First-principles data

When triclinic BaFe2P2O8 (100) (space group #2) (8.1 Å slab) is calculated with vdW-DF-C09, the ionisation energy is 4.56 eV.
We ran HSE06@PBE on wurtzite BN (11-20) (7.6 Å slab) and found that its ionisation energy is 7.53 eV.